Boltzmann equation in r²SCAN+U gives triclinic BaCuO2(O2) (P-1) (remark: without scattering by spins) a r2SCAN+U Boltzmann-transport phonon thermal conductivity anisotropy factor (highest/lowest direction) at T = 300 K of 1.53, a r2SCAN+U BTE phonon thermal conductivity κph in the direction of poorest heat conduction at 300 K of 2.14 W/m-K and an average lattice thermal conductivity at 300 K from the Boltzmann transport equation with r2SCAN+U of 2.65 W/m-K.

strained cells' levels (r²SCAN, without spin-orbit coupling) predicts that monoclinic Hg2Ni3O8 (C2/m) (temperature: 600, bands: hse06, carriers: holes, doping: 19) has a deformation potential constant for holes of 2.2 eV.

PBEsol gives tetragonal Tb2Al (I4/mcm) a density of 7.43 g/cm³, an energy relative to the most stable decomposition products of 102 meV atom⁻¹ and a density of states at the Fermi energy of 1.14 per eV per atom.

r²SCAN with the gap of HSE06, with independent particles predicts that orthorhombic CaNb2O4 (Pbcm) has an Im(ñ) of the film at 193 nm of 0.92 and a 193 nm refractive index (RI) of the film of 1.26.

r²SCAN gives spinel ZnRh2O4 a modulus of rigidity (G) of 63 GPa and an elastic modulus (E) of 171 GPa.

r²SCAN gives monoclinic LiCr2Te4 (C2/m) an E_form of -0.59 eV atom⁻¹.

PBEsol predicts that Li2Ag (P6/mmm) has a volume of 15.6 Å^3/atom.

r²SCAN predicts that orthorhombic Fe3Ni (Cmmm) has a maximum local moment m_max of 2.86 μ_B, a volume magnetization μ0M of 2.24 T, a modulus of the electron spin polarization P(EF) of 63 % and an energy gain of the FM state over the most stable alternative spin configuration of 42 meV per magnetic atom.

HSE06 gives rhombohedral MgNiO3 (R-3) (wavelength: 193) a HSE06 refractive index at 193 nm of 0.76 and an optical birefringence at a wavelength of 193 nm based on the HSE06 electronic structure of 0.041.

HSE06 gives cubic Cu3TaTe4 (P-43m) an E_form of -0.40 eV atom⁻¹.

r²SCAN with the coupling to phonons predicts that hexagonal Ca2Rh3In (P6_3/mmc) (spin-orbit: if heavy) has a r2SCAN electronic specific heat coefficient γ, including any spin-orbit correction of 11.26 mJ/(mol K²).

r²SCAN+rVV10 gives NaLa3GeTe3 (Pm-3m) a density of 5.66 g/cm³, a cohesive energy (E_coh) of 4.73 eV atom⁻¹ and a density of states at the Fermi energy of 0.053 per eV per atom.